Calculated properties

Crystal	Symmetry	Case	Functional	Remark	Result
gaseous GeFCl	-	name: chlorofluorogermylene	PBE0-D3(BJ)//ωB97X-D3(BJ)	-	vertical ionization energy 10.90 eV
bare C54-phase TiSi2(001)	-	reaction Hf(NMe2)4 → C8H23HfN4* + H* (by C-H scission; Hf(NMe2)4 = tetrakis(dimethylamido)hafnium) at a full inhibitor layer of butanethiol (bound by BuSH → C4H9S* + H*; 5.1 per nm²), less one molecule per cell,, 1.57 nm² periodic slab model	rev-vdW-DF2//r2SCAN+rVV10	not checked against measurements; an unconfirmed saddle; the slab has a lower form	energy of the transition state with respect to the separated reactants 1.63 eV; surface reaction barrier starting from the adsorbed state 2.20 eV; ETS(inhibited) − ETS(uninhibited), each at its best site 3.88 eV
Hf0.5Zr0.5O2 in the tetragonal P42/nmc phase with 6.25% titanium substitution on the cation sublattice	-	in-plane lattice fixed to the polar phase's (001) plane at -1% biaxial strain, most stable orientation of this phase, one Hf15Zr15Ti2O64 special quasirandom structure	HSE06 on r2SCAN+rVV10 geometries	the same calculation in r2SCAN+rVV10 missed its lab check	ΔE vs. polar Pca21 film 38.1 meV per formula unit
aqueous-phase rupture of the Si–O linkage in SiF3-OSiH3, a cluster mimicking SiO2, by OH⁻ in the presence of N(CH3)4⁺	-	3 extra explicit H2O, [preassociated etchant] = 1 M, associative mechanism	r2SCAN-D4/SMD//B3LYP-D4	this method missed its lab check; the change with temperature is unreliable	base-10 logarithm of the per-bond Eyring rate in s⁻¹ at 80 °C and a pre-associated etchant concentration of 1 mol L⁻¹ 3.6
Al(CH2CHCH2)Cl2 on the Al/Ir-terminated (110) surface of IrAl	-	-	detailed balance with unit sticking on rev-vdW-DF2	this method missed its lab check on binding energies	log10 of the desorption rate constant in s⁻¹ at 200 °C -10.7; log10 of the desorption rate constant in s⁻¹ at 300 °C -5.4; log10 of the desorption rate constant in s⁻¹ at 400 °C -1.8
non-crystalline In-Ga oxide of metal composition In:Ga = 3:1	-	O atom (bonded to 1 In and 2 Ga at 1.81 to 2.19 Å), pristine, quenched model 2	HSE06 on r2SCAN geometries	such values missed their lab check; a learned potential made the glass	¹⁷O quadrupole coupling constant (C_Q) 5.61 MHz
Ag2InMg	Fm-3m	J ∥ [10-1] on (111), single crystal, Fuchs-Sondheimer-type diffuse surfaces with p = 0	r2SCAN + a Boltzmann size-effect model	not checked against measurements; its bulk resistivity comes from a calculation that missed its lab check; the lattice has imaginary phonons at 295 K in one or more functionals	thin-film resistivity at 295 K and 5 nm thickness 19.1 uOhm cm; thin-film resistivity at 295 K and 10 nm thickness 12.8 uOhm cm; thin-film resistivity at 295 K and 20 nm thickness 9.32 uOhm cm
amorphous SiO2 bearing 4.1 Si-CH3 per nm², with adsorbed CF4	-	molecularly adsorbed at 0.69 per nm²	ωB97M-V//r2SCAN+rVV10	not checked against measurements; one small patch, and a learned potential made the glass	Ead (negative values indicate attraction to the surface) -0.33 eV
gaseous Fe(PF3)2	-	name: bis(trifluorophosphine)iron	ωB97M-V//ωB97X-D3(BJ)	not checked against measurements	vertical ionization energy 7.38 eV; adiabatic ionization energy 6.12 eV; E(neutral) − E(anion) with both at the neutral equilibrium geometry 1.15 eV; adiabatic electron affinity 1.41 eV; VDE of the anion 1.64 eV
amorphous InGaZnO4 of low density (5.24 g/cm³)	-	O atom (bonded to 1 In, 2 Ga and 1 Zn; 3.44 Å from the defect) at an O vacancy (charge 0; the missing O was bonded to 2 In and 1 Zn; nearest metals In at 1.6 Å, In at 1.7 Å, Zn at 2.2 Å, Ga at 3.2 Å and Zn at 3.3 Å)	r2SCAN	not checked against measurements; a learned potential made the glass; with the core hole its sign may differ	initial-state contribution to the O 1s binding energy shift from the average over O atoms in the defect-free film -0.40 eV; initial-state contribution to the O 1s binding energy shift, referenced to the same atom with no defect present -0.19 eV
gas-phase dissociative ionization e⁻ + Mo(O)Me → MoMe + O⁺ + 2 e⁻	-	-	ωB97M-V//ωB97X-D3(BJ)	not checked against measurements	0 K thermochemical limit for the reaction 19.77 eV
h-BN	P63/mmc	Vac_B-H_i associate, at the measured lattice, charge -1, spin 1/2, about C2v symmetry, nucleus: N with 3 B at 1.43 to 1.47 Å, 2.45 Å from the atom with the most spin, mean of 2 alike	DD-PBE0 on HSE06 geometries	-	a_iso(¹⁴N) 7.13 MHz; axial part b of the ¹⁴N hyperfine interaction (A∥ = a_iso + 2b) 1.30 MHz; e²Qq/h (¹⁴N) 0.08 MHz; site spin magnetisation (Voronoi-cell integration) 0.020 electrons
non-crystalline Ga-Zn oxide of metal composition Ga:Zn = 5:1	-	O atom (bonded to 3 Ga and 1 Zn; 2.59 Å from the defect) at an O vacancy holding one H (charge -1; as H on metal; the missing O was bonded to 3 Ga; nearest metals Ga at 1.5 Å, Ga at 1.7 Å, Ga at 2.1 Å, Ga at 3.2 Å and Ga at 3.4 Å)	r2SCAN	not checked against measurements; a learned potential made the glass; metals trap two of the electrons, and in HSE06 such forms are almost never as stable as charge +1; without the cell's charged background, about 0.2 eV higher per unit of positive charge; with the core hole its sign may differ	initial-state contribution to the O 1s binding energy shift from the average over O atoms in the defect-free film 0.21 eV; initial-state contribution to the O 1s binding energy shift, referenced to the same atom with no defect present -0.23 eV
antipolar orthorhombic (Pbca) ZrO2 with Sn on 18.8% of the cation sites	-	stress-free, one quasi-random Zr26Sn6O64 cell	LDA	not checked against measurements	short lattice constant of the pseudocubic cell 4.986 Å; intermediate pseudo-cubic cell parameter 5.031 Å; length of the longest pseudocubic cell edge 5.202 Å
bare (0001) face of ruthenium	-	reaction Hf(MeCp)2Me(OMe) → C14H19HfO* + H* (by C-H scission; Hf(MeCp)2Me(OMe) = methoxo(methyl)bis(methylcyclopentadienyl)hafnium) at a full inhibitor layer of acetic acid (bound by AcOH → C2H3O2* + ½ H2; 7.6 per nm²), at a gas pressure of 10 Pa, in a 1.57 nm² simulation cell	transition-state theory on rev-vdW-DF2//r2SCAN+rVV10	not checked against measurements; from a constrained structure, not a true saddle; the inhibitors move aside, over an unknown barrier; with estimated vibrations	Arrhenius activation energy of the reaction from the adsorbed state at 250 °C 4.30 eV; log k (base 10, k in s⁻¹) for the surface reaction from the adsorbed state at 250 °C -31.0; log10 of the reactive sticking coefficient at 250 °C -46.1
e + ZrI2 → I + ZrI+ + 2e (dissociative ionization, gas phase)	-	-	CCSD(T)//ωB97X-D3(BJ)	not checked against measurements	0 K thermochemical limit for the reaction 10.33 eV
unsupported (110) nanosheet comprising 7 cationic layers of t-HfO2 (P42/nmc)	-	indices in the a, b, c = 3.6, 3.6, 5.2 Å setting, adsorbate-free, no symmetry breaking allowed	r2SCAN+rVV10	not checked against measurements; keeps its phase only while its symmetry is held	CN_eff (cation layer 1 from the surface, two-face average) 4.9; CN_eff (cation layer 2 from the surface, two-face average) 6.3; CN_eff (cation layer 3 from the surface, two-face average) 6.6; CN_eff (cation layer 4 from the surface, two-face average) 6.6
loss of F⁻ from SnF(NH2)3 on gas-phase electron attachment to leave neutral Sn(NH2)3	-	-	PBE0-D3(BJ)//ωB97X-D3(BJ)	not checked against measurements	0 K thermochemical limit for the reaction 1.61 eV
AuCaSn	Imm2	r2SCAN-relaxed structure, a < b < c	PBEsol	-	product of bulk resistivity and electron mean free path for current along a, with constant mean free path 31.0 ×10⁻¹⁶ Ω m²; ρ₀λ product along b (constant mean free path approximation) 16.3 ×10⁻¹⁶ Ω m²; resistivity–mean free path product for transport along c, constant-λ approximation 36.0 ×10⁻¹⁶ Ω m²; ratio λ/⟨σ⟩ of mean free path to direction-averaged conductivity (constant λ) 24.7 ×10⁻¹⁶ Ω m²
RuCp2 adsorbed on chlorinated rutile TiO2(110), with 2.6 terminal Cl and 2.6 bridging Cl per nm²	-	coverage 0.87 per nm², intact	r2SCAN+rVV10	the gap nearly closes, so it's sensitive to the cell and method	deformation energy of the substrate 0.10 eV; E_def(adsorbate) 0.08 eV; ΔE_int of the deformed adsorbate and slab -1.11 eV; nonlocal correlation contribution to the adsorption energy (dispersion) -0.62 eV
bilayer WSSe with the S–S interface (Se–W–S/S–W–Se) and AbA BcB stacking	-	stacking sequence read from the bottom up, capital letters denote anions	rev-vdW-DF2 with spin-orbit coupling	not checked against measurements	Γ-point valence band edge referenced to the upper vacuum level -4.764 eV; layer 1 character of the valence-band maximum (bottom layer = 1) 47 %; layer 2 character of the valence-band maximum (bottom layer = 1) 53 %; conduction band edge at a fraction 0.55 of the path from Γ to K with respect to the vacuum level above the slab -3.802 eV; CBM weight on layer 1 from the bottom 65 %; CBM weight on layer 2 from the bottom 35 %
model structure 2 for Si3N4 capped with SiO2	-	N atom (bonded to 3 Si at 1.71 to 1.73 Å; 1.7 Å from the defect's centre; 6.2 Å into the amorphous Si3N4 from the interface) at a Si dangling bond (backed by three N) (charge -1; 5.4 Å into the amorphous Si3N4 from the interface) in a stack	r2SCAN ΔSCF on HSE06 geometries	atoms' shifts narrowly missed their lab check; one small model of the interface; the defect has rebonded away from its first site; not converged with the cell's size	ΔEB(N 1s) referenced to the average line position inside the a-Si3N4 layer without the defect -0.61 eV
wurtzite CdSe	P63mc	N_Se	r2SCAN+rVV10	-	r_min(N–Cd), charge state q = 0 2.29 Å; off-center distance of the N dopant, charge state 0 0.04 Å
corundum (Al2O3)	-	C_O-N_O associate, charge state +3	r2SCAN	such values missed their lab check	O 1s binding energy shift relative to defect-free bulk in the initial-state approximation (single atom 1.9 Å from the defect centre) 3.61 eV; O 1s binding energy shift relative to defect-free bulk in the initial-state approximation (single atom 2.4 Å from the defect centre) 1.56 eV; initial-state ΔEB(O 1s), defective minus perfect crystal, for a single atom 2.5 Å from the defect centre (lower signed value of 2 site types there) 1.09 eV; initial-state O 1s core-level shift (CLS, binding-energy scale) from pristine bulk for one atom in the shell 2.5 Å from the defect center, higher in value of the shell's 2 site classes 1.54 eV; O 1s binding energy shift relative to defect-free bulk in the initial-state approximation (single atom 2.8 Å from the defect centre) 1.31 eV; O 1s binding energy shift relative to defect-free bulk in the initial-state approximation (single atom 3.0 Å from the defect centre) 1.60 eV